Calculated properties

* Zn₁₁Y₃ (Immm), structure optimized with r2SCAN, axes chosen so that c > b > a: r2SCAN+SOC average carrier speed at the Fermi level 5.80 ×10⁵ m/s
* amorphous mixed oxide of indium, gallium and zinc in the atomic proportions 2:2:1, O atom (bonded to 1 In, 1 Ga and 1 Zn; 3.54 Å from the defect) at interstitial H (charge +1; as a hydroxyl; nearest metals Ga at 2.4 Å, Ga at 2.4 Å, In at 2.9 Å, In at 3.1 Å and Ga at 3.1 Å): LAK on r2SCAN geometries (remark: such values missed their lab check; a learned potential made the glass) ¹⁷O QCC (C_Q) 5.18 MHz
* one Y atom on substrate-free monolayer 1H-MoS₂ with one vacant Mo site: HSE06+rVV10 on r2SCAN+rVV10 geometries (remark: not checked against measurements; leaving the opening costs more) penetration barrier through the sheet from the most stable site 3.74 eV
* zinc-blende BAs, P-on-B substitution, +1 charge state with 1 unpaired e⁻: r²SCAN (remark: rough, as its electronic state depends on the k-points) P displacement from the ideal lattice site 0.05 Å
* TaAl₃ (I4/mmm), Al interstitial, Al3Ti-type structure: PBEsol + dilute-defect thermodynamics (remark: not checked against measurements; a host atom left its site as it relaxed; may not be converged with the cell's size) low-temperature effective formation energy at exact stoichiometry 4.06 eV
* In₂O₃ (bulk) (Ia-3), etch reaction 1/2 In2O3(s) + 3 HCl(g) + 2 PEt3(g) → InCl3(PEt3)2(g) + 1.5 H2O(g): HSE06-D3(BJ)//r2SCAN+rVV10 (remark: only r2SCAN+rVV10 has a lab check's verdict) overall reaction energy, normalized per atom removed -3.10 eV
* beryllium-doped o-HfO₂ (Pbcn), dopant content 6.25% of cation sites, compensating oxygen-vacancy content 3.12% of oxygen sites, stress-free, Hf₃₀Be₂O₆₂ SQS supercell, one configuration: r2SCAN+rVV10 average volume per cation 35.92 Å^3
* PtCaGe (Pnma), geometry optimized at the r²SCAN level, axis convention b < a < c: GGA-PBEsol Sharvin conductance per unit area through the (001) plane 0.402 ×10¹⁵ S/m², Sharvin conductance per unit area through the (100) plane 0.329 ×10¹⁵ S/m², Sharvin conductance per unit area through the (010) plane 0.488 ×10¹⁵ S/m², Sharvin conductance per unit area through the (110) plane 0.457 ×10¹⁵ S/m², Sharvin conductance per unit area through the (101) plane 0.407 ×10¹⁵ S/m², Sharvin conductance per unit area through the (011) plane 0.481 ×10¹⁵ S/m²
* o-phase Hf₀.₅Zr₀.₅O₂ MIM stack with TiN(111) as both electrodes, added Al atom (bonded to 2 N at 1.98 to 2.29 Å, 2 Ti at 2.98 to 3.10 Å and 2 Zr at 2.99 to 3.12 Å; in the electrode's outer plane that the polarization points towards) at Al on Ti's site (in the electrode's outer plane that the polarization points towards) in a stack: PBEsol ΔSCF on r2SCAN geometries (remark: atoms' shifts narrowly missed their lab check; one small model of the interface; includes a wider rearrangement of the stack; atoms move off their sites; the stack's own moments are left out; the oxide's binding energies are probably too high) E_B(Al 2p) relative to E_F, calibrated to one measured peak 73.51 eV
* N at the Σ9 (221)[1-10] symmetric tilt grain boundary in fcc Rh, 1.15 solute atoms per nm²: r²SCAN (remark: this method missed its lab check) energy change on moving the solute from its most stable bulk Rh site to the most stable segregation site (negative if bound) -1.09 eV
* Rh₂B (Pnma): r2SCAN+rVV10//rev-vdW-DF2 (remark: not checked against measurements) enthalpy of formation at 298 K (harmonic approximation) -0.243 eV per atom
* (110)-stacked superlattice of perovskite-structured SrTiO₃ and CaTiO₃, 1 and 1 cation planes in turn, stress-free, space group P42mc, pseudocubic axes a ≤ b, single domain at 0 K and fixed strain: r2SCAN+rVV10 with PBEsol's Born charges and ε∞ (remark: this method missed its lab check; the cell is polar, so this may be a frozen ferroelectric's response; omits the quantum motion that keeps real SrTiO3 non-polar) ε_r (E ⊥ layers, between ±1 MV/cm) 135, dielectric polarisation induced along the layer normal by a 1 MV cm⁻¹ field 11.82 μC/cm², W_st (1 MV/cm, E ⊥ layers) 5.53 J/cm³